Calculated properties

4H-SiC channel with an amorphous Ga$_{0.6}$Ta$_{0.4}$O$_{1.63}$N$_{0.18}$ dielectric; r²SCAN with hybrid band edges (remark: a learned potential made the glass); valence band discontinuity (barrier for holes from 4H-SiC into Ga$_{0.6}$Ta$_{0.4}$O$_{1.63}$N$_{0.18}$): 1.883 eV
amorphous zirconia with a crystalline Ta$_{3}$HfC$_{4}$ overlayer, interfacial oxygen 7 nm⁻²; r²SCAN with HSE06 band edges (remark: a learned potential made the glass; doubtful); Schottky barrier to the valence band: 4.124 eV